DFT results

Q: What does r2SCAN + spin-orbit coupling + Boltzmann transport with a constant mean free path give for Os₄Al₁₃ (C2/m, monoclinic) (r2SCAN-relaxed structure, b < c < a) (remark: the same calculation in r2SCAN missed its lab check; so anisotropic that a polycrystal's value can lie far from the mean)?
A: The apparent carrier density from the size of the mean Hall coefficient at 295 K is 0.941 ×10²² cm⁻³ and the Hall mobility at 295 K per nm of mean free path is 2.46 cm²/(V s).

Q: What does HSE06 on r2SCAN geometries give for an O atom (bonded to 3 Zn; 2.86 Å from the defect) at interstitial H (charge -1; as H on metal; nearest metals Zn at 1.7 Å, Zn at 1.7 Å, Zn at 2.8 Å, Ga at 2.8 Å and Zn at 3.1 Å) in amorphous Ga-Zn oxide (Ga:Zn = 1:2) (remark: such values missed their lab check; a learned potential made the glass; usually not the lowest form at this charge)?
A: The quadrupole coupling C_Q of ¹⁷O is 5.13 MHz.

Q: What does transition-state theory on ωB97M(2)//PBE0-D3(BJ) give for the gas-phase reaction Pb(NMe2)4 → PbH(NMe2)3 + MeN=CH2 (remark: not checked against measurements)?
A: The log10 of the high-pressure rate constant in s⁻¹ (200 °C) is -3.2, the log10 of the high-pressure rate constant in s⁻¹ (300 °C) is 0.0 and the log10 of the high-pressure rate constant in s⁻¹ (400 °C) is 2.2.

Q: What does DFT-PBEsol give for the band of the umbrella of CH3 bonded to Si (3 modes per cell) at the reacting site after the step O-H* + SiMe3(NMe2) → O-SiMe3* + HNMe2 on hydroxyl-covered (0001) face of alpha-Al₂O₃ with 15.3 bridged OH groups/nm² (1.4 nm² supercell) (remark: such values missed their lab check in r2SCAN+rVV10; the product may have lower forms)?
A: The harmonic wavenumber (intensity-weighted mean) is 1182 cm-1.

Q: What does DFT-HSE06 give for Zn replacing Si (Zn_Si) in Si₂N₂O (Cmc2₁, orthorhombic) (lowest-energy configuration for each charge state) (remark: not checked against measurements)?
A: The transition level above valence band (-1/-2) is 1.90 eV, the pressure coefficient of the transition level's height above the valence band (-1/-2) is 18 meV/GPa and the pressure coefficient of the transition level's depth below the conduction band (-1/-2) is 39 meV/GPa.

Task: estimate the DFT-PBEsol result for the Σ9 (221)[1-10] symmetric tilt grain boundary in L12 Al3Sc (remark: not checked against measurements).
Answer: work of separation 2.22 J/m²

Task: estimate the DFT-r2SCAN result for Ge-alloyed polar Pca2₁ ZrO₂ with Ge on 6.25% of cation sites ((001) film, 0% biaxial strain, one Zr₃₀Ge₂O₆₄ SQS, lowest-barrier unconstrained switching path found, 32 f.u.) (remark: not checked against measurements).
Answer: switching barrier 6.0 meV per formula unit

Q: What does LC-ωPBE-D3(BJ)/SMD//B3LYP-D4 give for the aqueous oxidation of the Si-Ge bond of SiH2(GeH3)-GeH3 (a cluster model of SiGe) by H2SO5 (3 further explicit waters, etchant at 1 mol/L, its parts already together, one-step oxidation) (remark: this method missed its lab check)?
A: The Gibbs energy of the reactant complex relative to the separated reactants (25 °C) is 30.5 kJ/mol, the Gibbs energy of the transition state relative to the separated reactants (Si-O forms, Ge-O forms, Si-Ge breaks, O-O breaks and 2 H transfers, 25 °C) is 154.2 kJ/mol and the Gibbs energy of the product complex relative to the separated reactants (25 °C) is -420.2 kJ/mol.

Q: What does r2SCAN ΔSCF on r2SCAN+rVV10 geometries give for a Cl atom (in Cl4Si2; bonded to Si, and to Hf of the surface; one of 2 alike) of reacted Si2Cl6 (split into Cl4Si2 (on Hf and O) and 2 × Cl (on Hf)) on bare (-111) surface of monoclinic HfO₂ (surface coverage 0.76 nm⁻²) (remark: its lab check passed, but had no case like this; other products may be lower)?
A: The core-level Cl 2p3/2 binding energy (from the vacuum level of the adsorbate-free surface, calibrated to one measured line) is 205.78 eV.

Task: estimate the r2SCAN ΔSCF result for an Al atom (bonded to 5 O at 1.78 to 2.09 Å; 2.1 Å from the defect's centre; 3.8 Å into the amorphous Al2O3 from the electrode's outer plane) at interstitial H (2.5 Å into the amorphous Al2O3 from the electrode's outer plane) in a stack of TiN(001)/amorphous Al₂O₃/TiN(001) with an excess of 5.2 O atoms nm⁻² (remark: atoms' shifts narrowly missed their lab check; one small model of the interface; the stack has a lower, rebuilt form; the shift's zero is unsure by a few tenths of an eV; the frozen core made Al's shifts 12% off in test molecules).
Answer: core-level Al 2p binding-energy shift (relative to the mean line 3 to 5.5 Å from the metal in the amorphous Al2O3 without the defect) 0.28 eV

Q: What does DFT-r2SCAN give for an O atom (bonded to 1 Ga and 3 Zn; 1.71 Å from the defect) at interstitial H (charge +1; as a hydroxyl; nearest metals Ga at 2.3 Å, Zn at 2.5 Å, Zn at 2.6 Å, Ga at 2.6 Å and Zn at 2.8 Å) in a-InGaZnO₄ obtained at a quenching rate of 270 K ps⁻¹ (remark: not checked against measurements; a learned potential made the glass; includes a lasting rearrangement of the glass; without the cell's charged background, about 0.2 eV higher per unit of positive charge; with the core hole its sign may differ)?
A: The initial-state O 1s binding-energy shift (relative to its element's mean in the defect-free film) is 0.03 eV and the initial-state O 1s binding-energy shift (relative to the same atom without the defect) is 0.11 eV.

Q: What does DFT-HSE06 give for N on O's site in amorphous In-Ga-Zn oxide (In:Ga:Zn = 5:1:3) (at an O site originally bonded to Zn at 1.99 Å, In at 2.05 Å, In at 2.09 Å, Fermi level at the conduction band minimum, against ½N2 and ½O2) (remark: a learned potential made the glass; not checked against measurements, and a related check on crystals missed; a single hole may be bound too weakly; one site in one model)?
A: The formation energy (charge 0) is 4.53 eV.

Task: estimate the DFT-HSE06 result for an N dangling bond (backed by three Ga) near the interface of Si₃N₄ on the polar faces of GaN (Si₃N₄ on N-face GaN(000-1), 1.0 Å into GaN from interface 2, Fermi energy at the GaN valence band edge, with respect to H₂ molecules) (remark: one site in one model; not checked against measurements).
Answer: formation energy from the H-passivated site (charge 0) 2.48 eV and formation energy from the H-passivated site (charge -1) 3.85 eV

Q: What does r2SCAN+rVV10 give for the reaction Si-C + HF → Si-F + H-C of one molecule with one Si-C bond in non-crystalline silicon oxycarbide containing 9 atom % C but no H (simulation cell Si₄₂C₁₀O₆₄) (attack at Si with 3 O and 1 C nearest neighbors, breaking a typical 1.89 Å bond to C, which has 4 Si neighbors and bond angles of 107°, 114° and 117° with that bond) (remark: barely checked against measurements; the glass is a bond-switching model; probably about 0.2 eV too low, to judge by coupled cluster on molecules)?
A: The transition-state energy (relative to the free gas and the empty glass) is 1.87 eV and the activation barrier (from the molecule's lowest state beside the bond) is 2.32 eV.

Q: What does r2SCAN+rVV10 give for SiMe3(NHSiMe3) adsorbed on fluorinated monoclinic ZrO2(-111), with 18.0 F per nm² (coverage 0.75 × 10¹⁴ cm⁻², molecular state) (remark: the surface is metastable, as it has a lower form; a bond of the surface opens)?
A: The shortest bond from adsorbate N to surface Zr is 2.31 Å, the largest change in Si-N bond length on adsorption is 0.135 Å, the largest change in Si-C bond length on adsorption is -0.025 Å and the largest change in N-H bond length on adsorption is 0.017 Å.

Q: What does RPBE ΔSCF on r2SCAN+rVV10 geometries give for a C atom (in CH3; bonded to 3 H, and to 3 Cu of the surface) of the adsorbed product of the step SiMe3* → SiMe2* + Me* (earlier: SiMe3(NMe2) dissociates at its bond to NMe2) on clean Cu(111) (surface coverage 1.14 nm⁻²) (remark: its lab check passed, but had no case like this; the product may have lower forms)?
A: The core-level C 1s binding energy (from the Fermi level, calibrated to one measured line) is 283.82 eV.